DFT results

monoclinic ZrO2 (space group P21/c), Sr on Zr's site by the study of a defect (r2SCAN, against HSE06's band edges, with one trapped carrier's self-interaction removed) → defect formation enthalpy at mid-gap EF under the growth conditions most favourable to the defect 1.54 eV
Ga₃SiCN₃ (space group Pm, No. 6), neutral vacant N site (Va_{N}) by r2SCAN → ΔM_tot per vacancy 1 μB
vanadium oxymonochloride (space group Pmmn, No. 59) by r2SCAN+rVV10 → modulus of rigidity 29 GPa, tensile modulus 71 GPa
ZrMoMn (space group Cmcm) by r2SCAN → heat of formation -0.10 eV/atom
(010) Bi₂₅FeO₃₉ surface (space group P1, No. 1) by r2SCAN+U → H adsorption energy at an anion site -0.81 eV
Al₇SbSi₁₆O₄₂(O₂)₃ (space group P1, No. 1) by HSE06 → calculated band-gap energy (incl. SOC) 5.56 eV
(112̄0) Nb₂PtAl₃ surface (space group P6₃/mmc, No. 194) by r2SCAN → work function Φ 4.09 eV
MgGa₂SnAs₄ (space group I4̄2m, No. 121) by r2SCAN → heat of formation -0.41 eV/atom
NaGdCu₂P₂ (space group P3̄m1, No. 164) by r2SCAN → V/N 18.1 Å³/atom
PtZn₂Ga (space group Fm3̄m, No. 225) by r2SCAN → heat of formation -0.20 eV/atom
Heusler TbCu₂In by r2SCAN → mass per unit volume 9.29 g/cm³, decomposition energy (negative if stable) 29 meV/atom, total DOS at the Fermi energy 0.32 per eV per atom
RbCO₂N₅ (space group Cc, No. 9) by r2SCAN → net magnetic moment μ 0.00 μB/atom